First-principles data

HSE06 hybrid DFT gives a neutral titanium interstitial (Ti_i) in Ge4 O12 Ti1 Zr1 in #5 (supercell size: 36 atoms, reference: pure elements) a formation energy of -2.30 eV.

PET-OMat-S (machine-learned potential) gives a neutral Ca-on-Tl antisite in Ca3TlN in Pm-3m (40-atom cell, from the pure elements) a formation energy of 1.69 eV.

DFT-LDA gives a neutral titanium vacancy (V_Ti) (next to 2 C and 4 N) in C2 N2 Nb1 Ti3 in #65 (supercell size: 32 atoms, reference: pure elements) (remark: doubtful: it includes the strain energy of another functional's geometry) a formation energy of 4.98 eV.

r2SCAN meta-GGA predicts that a neutral chromium vacancy (V_Cr) in Cr6 La1 S8 in #148 (supercell size: 30 atoms, reference: pure elements) (remark: doubtful: it includes the strain energy of another functional's geometry) has a formation energy of -0.90 eV.